First-principles data

crystal, space group, theory, result
Cs2RbSbF6, Fm-3m, GGA-PBEsol, median of the optical transition energies 10.78 eV
orthorhombic LuInTe3, No. 36, BLYP+D3(BJ), reciprocal of the direction-averaged inverse hole effective mass 0.362 m₀